Calculated properties

At the LDA+U level, Ti2ZrHfMg2O10 (space group Cm) (remark: doubtful: it includes the strain energy of another functional's geometry) shows a mixing energy relative to MgZrTiO5 and MgHfTiO5 in the Amm2 structure of 0.063 meV per atom.